Q: What does DFT (r2SCAN) give for YGaO3 (space group R-3, no. 148)?
A: The bulk modulus is 179 GPa.

Task: estimate the DFT (r2SCAN) result for KCdZn2(BO3)2F (space group P-31c, no. 163).
Answer: density 4.21 g/cm³, energy above competing phases -15 meV/atom and cohesive energy 4.90 eV/atom